Computed values

Compound	Symmetry	Method	Result
Ta2WMoC2	Pm	PET-OMat-S (machine-learned potential)	formation energy from the elements -0.4 eV atom⁻¹
Pb<sub>2</sub>Lu<sub>2</sub>O<sub>7</sub>	Fd-3m, No. 227	optB88-vdW	calculated electronic band gap 1.1 eV